First-principles data

When the 13 O atoms (those within 4 Å of the defect) at an O vacancy holding one H (charge +1; as H on metal; the missing O was bonded to 3 In and 1 Ga; nearest metals In at 1.9 Å, In at 2.1 Å, Ga at 2.4 Å, In at 2.4 Å and Ga at 3.3 Å) in amorphous InGaZnO4 is calculated with r2SCAN meta-GGA (remark: not checked against measurements; a learned potential made the glass; includes a lasting rearrangement of the glass; without the cell's charged background, about 0.2 eV higher per unit of positive charge), the average defect-induced change in the initial-state O 1s binding energy of the same atoms is 0.23 eV.